Simulation summary

At the HSE06+D3 level, Hg5Te4S (R3m) shows a theoretical band gap of 0.00 eV.